First-principles data

According to r2SCAN, ZrCu₄Ga [#216] has an absorption of a small sphere in water (400 to 700 nm) of 14 μm²/μm³ and an absorption of a small sphere in water (700 to 1350 nm) of 1.9 μm²/μm³.
According to r2SCAN, ordered YMg₀.₅Zn₃.₅ [#115] has an absorption of a small sphere in water (400 to 700 nm) of 23 μm²/μm³ and an absorption of a small sphere in water (700 to 1350 nm) of 4.6 μm²/μm³.
At the r2SCAN level, TaRuPt₂ [#123] shows an absorption of a small sphere in water (400 to 700 nm) of 7.4 μm²/μm³ and an absorption of a small sphere in water (700 to 1350 nm) of 3.1 μm²/μm³.
According to r2SCAN, MgPd₅P₂ [#71] has an absorption of a small sphere in water (400 to 700 nm) of 24 μm²/μm³ and an absorption of a small sphere in water (700 to 1350 nm) of 6.6 μm²/μm³.